rocksalt sodium iodide by B3LYP => calculated electronic band gap 4.91 eV [observed: band gap 5.9 eV]